Computed values

| crystal | space group | case | theory | result |
|---|---|---|---|---|
| zinc metal | R-3m, #166 | substitutional cadmium atom (Cd(Zn)) (site 1 of 2), 16.7% Cd | WC | density of electronic states g(E) within roughly 0.4 eV on either side of the Fermi level 0.272 states/eV per atom |
| TiNi2Si6 | P-3m1, #164 | - | HSE06 | density of electronic states g(E) within roughly 0.4 eV on either side of the Fermi level 0.278 states/eV per atom |
| vacancy-ordered double perovskite rubidium hexabromopalladate(IV) | - | (110) slab, 10.9 Å film | HSE06 | surface energy 0.09 J m⁻² |
| L12-ordered Au3Cu(311) slab | - | 7.2 Å film | PBEsol | density of electronic states g(E) within roughly 0.2 eV on either side of the Fermi level 0.278 states/eV per atom |